First-principles data

Calculations on (Ba,W)-codoped HfO2 in the non-polar Pbcn phase, with Ba on 3.12% and W on 3.12% of cation sites (unstressed, disorder represented by a single Hf30BaWO64 quasirandom cell) with r2SCAN+rVV10 yield a mean q_B(Ba) of 1.56 e, a mean q_B(Hf) of 2.73 e, a mean q_B(W) of 3.17 e and a mean q_B(O) of -1.35 e.